Calculated properties

Sr2Mn2O5 (#55), -1.5% (010) biaxial strain by MACE-MPA-0 (machine-learned potential) (remark: not the ground state) -> strain energy 2.840 meV atom⁻¹, ⟨σ∥⟩ (tension positive) -2.327 GPa